{"formula": "open-framework silicon (Si24)", "sg": "Cmcm", "case": "at 600 K", "xc": "r2SCAN", "lattice thermal conductivity (a) [W/(m K)]": 40, "lattice thermal conductivity (b) [W/(m K)]": 22, "lattice thermal conductivity (c) [W/(m K)]": 26}
{"formula": "Mg2SnGeP4", "sg": "I-4", "case": "electrons", "xc": "HSE06 + spin-orbit coupling", "Seebeck coefficient at 900 K (doping 1e+18 per cm³) [μV/K]": -708, "Seebeck coefficient at 900 K (doping 1e+19 per cm³) [μV/K]": -510, "Seebeck coefficient at 900 K (doping 1e+20 per cm³) [μV/K]": -317, "Seebeck coefficient at 900 K (doping 1e+21 per cm³) [μV/K]": -151}
{"formula": "AlGeTe3", "sg": "P-31m", "xc": "r²SCAN + spin-orbit coupling", "remark": "The undoped crystal's own electrons and holes change the coefficient by 10 μV/K or more up to 10¹⁸ per cm³ at 900 K, and the second set's often at heavier doping and lower temperature too. Those values hang on the gap, and on giving electrons and holes the same relaxation time. r2SCAN usually makes a gap too narrow. HSE06 gives these bands a gap of 1.39 eV", "undoped Seebeck coefficient with scattering by density of states (600 K) [μV/K]": 363, "undoped Seebeck coefficient with scattering by density of states (900 K) [μV/K]": 102}
{"formula": "Al3YN4", "sg": "Cm", "case": "Y 3d5/2 core-level photoemission", "xc": "HSE06", "binding energy from the valence band top [eV]": 152.50}